Crystal  Case  Method  Remark  Result
clean Mo(110)  surface Mo atom (bonded to 10 Mo, and to N of the adsorbate; 0.1 Å above the adsorbate-free surface's top heavy atom) beside intact adsorbed SiH3(NMe2), coverage 0.89 × 10¹⁴ cm⁻²  r2SCAN on r2SCAN+rVV10 geometries  at best metastable, as a reacted form is lower  Bader charge of Mo (ground state) 0.28 e; Bader charge of Mo (with the core hole, counting its charge) -0.19 e
an extra Mo atom in amorphous Sc2O3  charge 0, mean over cells' lowest sites  r2SCAN meta-GGA  a learned potential made the glass  Bader charge of Mo 0.66 e; net spin moment 2 μB
bixbyite-phase In2O3 (111) surface after fluorination (3.4 × 10¹⁴ bridging F atoms/cm²)  Mo atom (in F5Mo; bonded to 5 F, and to O of the surface) of reacted MoF6 (split into F5MoO (with O from the slab, on In) and F (on In)), coverage 0.56 × 10¹⁴ cm⁻²  r2SCAN on r2SCAN+rVV10 geometries  other products may be lower  Bader charge of Mo (ground state) 3.03 e
clean CoSi2(111) surface with Si–Co–Si trilayer termination  Mo atom (in Cl2MoO; bonded to O and 2 Cl, and to 3 Si and 2 Co of the surface) of reacted MoOCl4 (split into Cl2MoO (on Co and Si), Cl (on Si) and Cl (on Co and Si)), coverage 0.91 × 10¹⁴ cm⁻²  r2SCAN on r2SCAN+rVV10 geometries  other products may be lower  Bader charge of Mo (ground state) 1.14 e; Bader charge of Mo (with the core hole, counting its charge) 0.66 e; adsorbate's gain of Bader electrons with the core hole (which overstates the charge transfer) 1.36
2H-molybdenum disulfide  complex of a Re-for-Mo substitution and a vacancy on the Mo sublattice, 2H structure, lattice parameters fixed at measured values, net charge -1  r2SCAN meta-GGA  -  Bader charge of Mo (mean over 2 atoms 4.1 Å from the defect's centre) 1.23 e; Bader charge of Mo (one atom 4.2 Å from the defect's centre) 1.34 e; Bader charge of Mo (one atom 4.3 Å from the defect's centre) 1.27 e; Bader charge of Mo (one atom 4.7 Å from the defect's centre) 1.24 e; Bader charge of Mo (one atom 4.8 Å from the defect's centre) 1.33 e